## VNbO4 (P2_1/m, No. 11), sheared by +6.75% between the [001] and [100] axes
DFT-LDA results
net magnetic moment: 0.31 μB/atom

## NbCo2Pt (Fm-3m, No. 225)
WC results
net magnetic moment: 0.25 μB/atom

## In3AlP4 (R-3m), +1.5% uniaxial strain along [0001]
r²SCAN results
energy relative to the unstrained cell: 1.385 meV/atom
uniaxial stress, positive in tension: 1.595 GPa

## Ni2Co3Cu3Al2 (Pm)
MACE-MPA-0 (machine-learned potential) results
bulk modulus: 156 GPa

## tribarium tungstate (Ba3WO6) (Fm-3m, No. 225)
r²SCAN results
formation energy: -2.87 eV/atom

## Y2MnS4 (Fd-3m, No. 227)
PBEsol+DMFT results
largest lasting moment of a d shell in the paramagnet: 4.745 μB
largest instantaneous moment of a d shell: 4.772 μB

## TiNi3Ge2 (P6_3/mmc, No. 194), uniaxial strain ε = -0.8% along [0001]
r²SCAN results
volume: 12.5 Å³/atom

## CdRh2Se4 (C2/m)
SevenNet-l3i5 (machine-learned potential) results
formation energy: -0.41 eV/atom